Calculated properties

| Formula | Symmetry | Case | Theory | Result |
|---|---|---|---|---|
| Ti2NbGe6 | C222 | - | DFT-r2SCAN | unit-cell edge length a 4.938 angstrom; unit-cell parameter b 8.539 angstrom; unit cell dimension c 6.784 angstrom; density 7.249 g/cm³; avg. NN distance rNN 2.662 angstrom; shortest nearest-neighbor distance 2.648 angstrom |
| Ga6As5Sb | P3m1 | Cd substituting for Ga (site 2 of 6), 1 in 18 | DFT-r2SCAN | unit-cell edge length a 4.073 angstrom; unit cell dimension c 19.99 angstrom; average distance from the dopant site to its 4 nearest neighbors 2.601 angstrom; per-atom volume change ΔV/V0 0.901 % |